Computed values

trigonal ordered Mg₀.₅Zn₀.₅O (P3m1), point defect Li_Mg, in the growth limit that most favours this defect / r²SCAN with HSE06 band edges (remark: further charges may be stable) / defect formation energy at mid-gap 0.65 eV
orthorhombic Mg₂ZnO₃ (Cmc2₁), point defect Znᵢ, in the growth limit that most favours this defect / r²SCAN with HSE06 band edges (remark: further charges may be stable) / defect formation energy at mid-gap 1.86 eV
MgHg2Se3 (Imm2), Hg on Mg's site, in the growth that favours it most / r²SCAN+rVV10 with HSE06 band edges / defect formation energy at mid-gap 0.00 eV
ullmannite-type IrSbSe, point defect V_Ir, in the growth limit that most favours this defect / r²SCAN with HSE06 band edges (remark: further charges may be stable) / defect formation energy at mid-gap 2.36 eV